First-principles data

| crystal | space group | case | method | remark | result |
|---|---|---|---|---|---|
| α-AuTi | - | - | LAK | - | density of states within about 0.4 eV of the Fermi energy 0.494 states/eV per atom |
| Ba5Sr4Ca4 | P-1 | neutral Ba vacancy (site 1 of 3), 26-atom cell | r2SCAN+D4 | - | density of states within about 0.4 eV of the Fermi energy 1.428 states/eV per atom |
| NiCo3Pt4Mn | Imm2 | - | DFT (PBEsol) | - | density of states within about 0.4 eV of the Fermi energy 1.107 states/eV per atom; spin polarization near the Fermi level -29.51 %; largest single-site spin moment (m_max) 3.202 Bohr magnetons; energy of mixing ΔE_mix (reference states: MnPt4Ni4 and MnPt4Co4, both in space group I4/mmm) -0.773 meV atom⁻¹ |
| Ta3Ru4Cu | Pmmm | - | r2SCAN meta-GGA | - | density of states within about 0.4 eV of the Fermi energy 0.384 states/eV per atom |
| VCrIr6 | P-6m2 | Fe substituting for Ir (site 2 of 2), 1 in 18 | HSE06 hybrid DFT | - | density of states within about 0.4 eV of the Fermi energy 0.438 states/eV per atom |
| GaAg2Mg6 | P-3m1 | - | DFT (PBEsol) | doubtful | density of states within about 0.4 eV of the Fermi energy 0.288 states/eV per atom |
| FeSb2O6 | P42/mnm | neutral Fe vacancy, 36-atom supercell | DFT (PBEsol) | - | density of states within about 0.4 eV of the Fermi energy 0.151 states/eV per atom; spin polarization near the Fermi level -87.65 %; total magnetization of the cell 14.03 Bohr magnetons; largest single-site spin moment (m_max) 3.811 Bohr magnetons |
| Ti4V3C3N4 | R3m | - | DFT (PBEsol) | - | density of states within about 0.4 eV of the Fermi energy 0.482 states/eV per atom |
| Fe6Pt2PdNi | P4mm | Ru substituting for Fe (site 1 of 6), 16.7% Ru | optB88-vdW | - | density of states within about 0.4 eV of the Fermi energy 1.000 states/eV per atom; spin polarization near the Fermi level -38.12 %; total magnetization of the cell 14.29 Bohr magnetons; largest single-site spin moment (m_max) 2.878 Bohr magnetons |
| Ca2AgGa3Ge4 | C222 | - | HISS | - | density of states within about 0.4 eV of the Fermi energy 0.218 states/eV per atom |
| Mo3ZrS7Cl | P1 | near configuration | optB88-vdW | - | density of states within about 0.4 eV of the Fermi energy 0.193 states/eV per atom |
| CaSrBa2 | F-43m | neutral Ba-on-Sr antisite, 32-atom supercell | DFT (PBEsol) | - | density of states within about 0.4 eV of the Fermi energy 1.416 states/eV per atom |
| NiZr5Sb3 | P63/mcm | - | DFT (PBEsol) | - | density of states within about 0.4 eV of the Fermi energy 0.664 states/eV per atom |
| VCuAl | P4/nmm | W substituting for V, 1 in 8 | WC | - | density of states within about 0.4 eV of the Fermi energy 0.534 states/eV per atom |
| CuIr4La2As3 | P-4m2 | - | HSE06 hybrid DFT | - | density of states within about 0.4 eV of the Fermi energy 0.259 states/eV per atom |
| InHg10Ba3 | C2/m | Ag dopant on a Hg site (10-fold site), site fraction 1/20 | BEEF-vdW | - | density of states within about 0.4 eV of the Fermi energy 0.535 states/eV per atom |